DFT results

compound	symmetry	case	functional	surface energy per unit area [J/m²]
CaMg4Si3	#123	(102) facet, Mg termination above Si	r2SCAN meta-GGA	0.8
Y4PdAg2Ga	#166	(10-11) facet, half a plane of Pd termination above Y	r2SCAN meta-GGA	1.3
YbHgPb	P63/mmc	(11-20) surface, ending in YbHgPb over YbHgPb	r2SCAN meta-GGA	0.5
UMoC2	#62	(001) facet, C termination above U	r2SCAN meta-GGA	2.8
HgCdTe2	R3m	(11-20) surface, ending in HgCdTe2 over HgCdTe2	r²SCAN+rVV10	0.3
Gd2Cu(SO4)2(TeO3)2	P-1	(001) surface, ending in Gd over O	r2SCAN meta-GGA	0.7
Sr3In5	#63	(001) facet, half a plane of SrIn termination above Sr	r2SCAN meta-GGA	0.8
SnP2N4	#35	(010) facet, half a plane of SnN2 termination above 2 P	r2SCAN meta-GGA	1.5